First-principles data

r2SCAN+rVV10 on r2SCAN geometries run on one additional Co atom in an sp²-bonded amorphous BN network, EF at midgap (remark: not checked against measurements; the glass is a bond-switching model; no lower charge was tried; the guest binds to a flaw of the glass in some cells) finished: preferred charge state = -1 e